Computed values

| compound | space group | system | functional | result |
|---|---|---|---|---|
| MnP$_2$GeTe$_6$ | - | freestanding sheet | PBE | density of states within about 0.2 eV of the Fermi level 0.535 states/eV per atom; spin polarisation near the Fermi level -26.77 %; largest spin moment on one atom 1.375 μB |
| Cu$_2$NiPbS$_4$ | I$\bar{4}$ | +0.8% [001] uniaxial strain | revTPSS | density of states within about 0.2 eV of the Fermi level 0.651 states/eV per atom |
| Zr$_3$AlN | Cmcm | - | PBE | density of states within about 0.2 eV of the Fermi level 0.603 states/eV per atom |
| Ni$_3$Cu$_3$Sn$_2$ | Amm2 | under biaxial strain of +2.4% in the (100) plane | RPBE | density of states within about 0.2 eV of the Fermi level 0.590 states/eV per atom |
| Zr$_2$CB | P4/mmm | with the lattice vectors of Zr$_2$CN | r2SCAN | density of states within about 0.2 eV of the Fermi level 0.310 states/eV per atom; mean Fermi velocity 7.631 10⁵ m/s; shear modulus (Hill average) 153.3 GPa; Young's modulus (Hill average) 388.4 GPa; elastic constant C11 466.1 GPa; elastic constant C12 236.4 GPa |
| MgGa$_2$P$_2$ | P6$_3$/mmc | - | PBE | density of states within about 0.2 eV of the Fermi level 0.062 states/eV per atom; shear modulus (Hill average) 42.04 GPa; Young's modulus (Hill average) 104.5 GPa; elastic constant C11 133.9 GPa; elastic constant C12 37.45 GPa; elastic constant C13 32.93 GPa |
| MoNi | P4/mmm | - | LDA | density of states within about 0.2 eV of the Fermi level 1.075 states/eV per atom; largest spin moment on one atom 0.000 μB |
| Li$_2$InPb | Fm$\bar{3}$m | - | PBE+D3 | density of states within about 0.2 eV of the Fermi level 0.335 states/eV per atom |